## F diffusion along the Σ13 (31-40)[0001] symmetric tilt grain boundary in hcp Ru
DFT-r2SCAN results
remark: this method missed its lab check
F_Ru–V_Ru pair migration barrier along [0001]: 1.47 eV
F_Ru–V_Ru pair migration barrier along [5-720]: 1.66 eV
interstitial F migration energy along [0001]: 1.05 eV
interstitial F migration energy along [5-720]: 1.73 eV